r²SCAN with independent particles and HSE06's gap, at 1550 nm gives Cu2GaAlTe4 (I-4) (gap: HSE06, wavelength: 1550, thickness: 500) a refractive index at 1550 nm, if that lies below the direct gap of 3.02 and a birefringence at 1550 nm, if that lies below the direct gap of 0.010.

r²SCAN with independent particles and HSE06's gap, at 1550 nm predicts that the gallium aluminum antimonide GaAl2Sb3 (Cc) (gap: HSE06, wavelength: 1550, thickness: 500) has a refractive index at 1550 nm, if that lies below the direct gap of 3.367 and a birefringence at 1550 nm, if that lies below the direct gap of 0.006.